With HSE, we obtain for Ga11O15N in P1 a computed band gap with spin-orbit coupling of 3.49 eV.
Calculations on CaAsI in P2_1/m with r2SCAN+rVV10 yield a permittivity at 633 nm (ε1) of 7.4 and a permittivity at 633 nm (ε2) of 5.8.